hybrid DFT (HSE06) predicts that Hf3ZrS8 (space group R-3m) has a calculated direct gap E$_{g}$^dir of 1.28 eV and a calculated band gap with SOC of 1.20 eV.

DFT (r2SCAN) predicts that the (101) surface of ZrBi2 (space group Pnma) has a surface energy γ of 0.6 J m⁻².

hybrid DFT (HSE06) gives Ca$_{26}$RuC$_{27}$Se$_{9}$ (space group P3m1) a calculated bandgap energy of 1.8 eV.

DFT (r2SCAN) predicts that Ba$_{3}$Zn$_{2}$(BO$_{3}$)$_{3}$F (100) (space group Pnma) has a surface energy γ of 0.7 J m⁻².

DFT (r2SCAN) predicts that the (111) face of cerium thorium oxide (CeTh$_{7}$O$_{16}$) (space group Fm$\bar{3}$m) (remark: on the first side of (111), with the saddle 0.61 eV below the gas) has an energy barrier for dissociative chemisorption of H$_{2}$O(g) with the chosen functional of 0.00 eV.

DFT (r2SCAN) predicts that the (210) face of magnesium tungsten nitride (MgW$_{2}$N$_{4}$) (space group Pnnm) has a vacuum work function of 5.6 eV.

HSE06+D3 predicts that Cd5(OH)S4Cl (space group P21/m) has a ΔE$_{f}$ of -0.9 eV per atom.

r2SCAN+U gives cryolite-type Na$_{3}$CuF$_{6}$ a shear modulus of 28 GPa and an E of 72 GPa.